{"compound": "Zn₂Ir₂LaB", "space_group": "#123", "method": "r2SCAN meta-GGA", "density of states within about 0.4 eV of the Fermi level [states/eV per atom]": 0.266}
{"compound": "Ni₄Ru₈VTi₃", "space_group": "#139", "method": "DFT (PBEsol)", "density of states within about 0.4 eV of the Fermi level [states/eV per atom]": 0.929, "shear modulus (Hill average) [GPa]": 122.0, "Young's modulus (Hill average) [GPa]": 316.9, "highest zone-centre vibration of the computed cell [cm⁻¹]": 264.7, "energy of mixing from VRu2Ni and TiRu2Ni in the P4/mmm structure [meV/atom]": -2.186, "Poisson's ratio (Hill average)": 0.298}
{"compound": "Al₉NiPt₅", "space_group": "#156", "method": "r2SCAN meta-GGA", "density of states within about 0.4 eV of the Fermi level [states/eV per atom]": 0.192}
{"compound": "HfNi₆Ge₄", "space_group": "#187", "method": "HSE06 hybrid DFT", "density of states within about 0.4 eV of the Fermi level [states/eV per atom]": 0.350}
{"compound": "La₄SbAs₂Te", "space_group": "#10", "method": "optB88-vdW", "density of states within about 0.4 eV of the Fermi level [states/eV per atom]": 0.342}
{"compound": "IrWNbO₉", "space_group": "#143", "system": "neutral tungsten self-interstitial, 36-atom host supercell", "method": "HSE03", "density of states within about 0.4 eV of the Fermi level [states/eV per atom]": 0.332}
{"compound": "V₂FeO₄", "space_group": "#227", "method": "DFT-LDA", "density of states within about 0.4 eV of the Fermi level [states/eV per atom]": 0.860, "largest spin moment on one atom [μB]": 3.257}
{"compound": "Ru₂TaHf₃", "space_group": "#123", "method": "vdW-DF-cx", "density of states within about 0.4 eV of the Fermi level [states/eV per atom]": 0.650}
{"compound": "A15 Nb₃Ge", "space_group": "#223", "method": "HSE06 hybrid DFT", "density of states within about 0.4 eV of the Fermi level [states/eV per atom]": 0.826}
{"compound": "AuPt₃La₄", "space_group": "#25", "method": "MS-PBEl", "density of states within about 0.4 eV of the Fermi level [states/eV per atom]": 0.755}
{"compound": "Pt₃RuCa₂Si₄", "space_group": "#115", "system": "neutral platinum-on-silicon antisite defect (site 2 of 3), 30-atom host supercell", "method": "MS-B86bl", "density of states within about 0.4 eV of the Fermi level [states/eV per atom]": 0.389}
{"compound": "La2Au2Ga", "space_group": "P4/mbm", "system": "Sr substituting for La, 1 in 12", "method": "optPBE-vdW", "density of states within about 0.4 eV of the Fermi level [states/eV per atom]": 0.741}
{"compound": "ScCu2AlGa2", "space_group": "Cccm", "method": "LDA (VWN)", "density of states within about 0.4 eV of the Fermi level [states/eV per atom]": 0.313}
{"compound": "Heusler AlCu₂Ti", "method": "SCAN", "density of states within about 0.4 eV of the Fermi level [states/eV per atom]": 0.388}
{"compound": "Ni₄Co₂FeMn", "space_group": "#123", "system": "platinum-on-cobalt substitution (next to 4 Mn and 8 Ni), sublattice concentration 1/8", "method": "MS0", "density of states within about 0.4 eV of the Fermi level [states/eV per atom]": 0.524, "spin polarisation near the Fermi level [%]": -26.14, "net spin moment of the cell [μB]": 49.14, "largest spin moment on one atom [μB]": 3.454}
{"compound": "VYO₃", "space_group": "#62", "system": "lead-on-yttrium substitution, sublattice concentration 1/8", "method": "BEEF-vdW", "density of states within about 0.4 eV of the Fermi level [states/eV per atom]": 0.473, "spin polarisation near the Fermi level [%]": 99.54, "net spin moment of the cell [μB]": 15, "largest spin moment on one atom [μB]": 1.739}
{"compound": "NiNbMn₂Ta₂", "space_group": "#12", "method": "BEEF-vdW", "density of states within about 0.4 eV of the Fermi level [states/eV per atom]": 1.121}
{"compound": "skutterudite Ru₄TbP₁₂", "system": "neutral vacant phosphorus site, 34-atom host supercell", "method": "r2SCAN meta-GGA", "density of states within about 0.4 eV of the Fermi level [states/eV per atom]": 0.295, "spin polarisation near the Fermi level [%]": -28.68, "net spin moment of the cell [μB]": 11.84, "largest spin moment on one atom [μB]": 5.903}
{"compound": "La₄SbTe₇", "space_group": "#115", "system": "phosphorus-on-tellurium substitution (site 2 of 5), sublattice concentration 1/14", "method": "r2SCAN+SOC", "density of states within about 0.4 eV of the Fermi level [states/eV per atom]": 0.188}
{"compound": "BaPd8P2", "space_group": "C2/m", "method": "DFT (PBEsol)", "density of states within about 0.4 eV of the Fermi level [states/eV per atom]": 0.426}
{"compound": "WFeBa₂O₆", "space_group": "#225", "system": "copper-on-iron substitution, sublattice concentration 1/4", "method": "DFT (PBEsol)", "density of states within about 0.4 eV of the Fermi level [states/eV per atom]": 0.290, "spin polarisation near the Fermi level [%]": -89.73, "net spin moment of the cell [μB]": 13, "largest spin moment on one atom [μB]": 3.648}
{"compound": "Nb3B2", "space_group": "P4/mbm", "system": "Ge substituting for Nb (6-fold site), 1 in 18", "method": "r2SCAN+D3(BJ)-ATM", "density of states within about 0.4 eV of the Fermi level [states/eV per atom]": 0.319}
{"compound": "SnNi₂Ti₂", "space_group": "#136", "system": "neutral vacant titanium site (7-fold site), 40-atom host supercell", "method": "r2SCAN+SOC", "density of states within about 0.4 eV of the Fermi level [states/eV per atom]": 0.606}
{"compound": "AgPd₂Sr₂", "space_group": "#127", "method": "r2SCAN meta-GGA", "density of states within about 0.4 eV of the Fermi level [states/eV per atom]": 0.424}
{"compound": "Al₁₂WNb₂Ti", "space_group": "#35", "system": "neutral titanium-on-aluminum antisite defect (next to 8 Al, 2 Ti and 2 W), 48-atom host supercell", "method": "DFT (PBEsol)", "density of states within about 0.4 eV of the Fermi level [states/eV per atom]": 0.288}
{"compound": "AlPd₃", "space_group": "#127", "system": "neutral vacant palladium site (site 2 of 3), 32-atom host supercell", "method": "r2SCAN meta-GGA", "density of states within about 0.4 eV of the Fermi level [states/eV per atom]": 0.503}
{"compound": "Fe₂SrP₄", "space_group": "#139", "system": "copper-on-iron substitution, sublattice concentration 1/8", "method": "OFR2", "remark": "doubtful: the average over energy may be far from the value at the Fermi level itself, and can even change the other way", "density of states within about 0.4 eV of the Fermi level [states/eV per atom]": 0.565}
{"compound": "ScGe", "space_group": "#63", "system": "arsenic-on-germanium substitution, doped with 25% arsenic", "method": "BEEF-vdW", "density of states within about 0.4 eV of the Fermi level [states/eV per atom]": 0.452}
{"compound": "C54 TiSi₂", "system": "molybdenum-on-silicon substitution, sublattice concentration 1/24", "method": "r2SCAN meta-GGA", "density of states within about 0.4 eV of the Fermi level [states/eV per atom]": 0.400}
{"compound": "BiAu₄Sr₄Sb", "space_group": "#83", "method": "optB88-vdW", "density of states within about 0.4 eV of the Fermi level [states/eV per atom]": 0.508}
{"compound": "Al₂Au₄ScCa", "space_group": "#166", "method": "DFT (PBEsol)", "density of states within about 0.4 eV of the Fermi level [states/eV per atom]": 0.395}
{"compound": "Al₃Co₅Fe₄", "space_group": "#44", "method": "PBEsol+SOC", "density of states within about 0.4 eV of the Fermi level [states/eV per atom]": 0.525, "largest spin moment on one atom [μB]": 2.617, "largest orbital moment on one atom, in size [μB]": 0.049}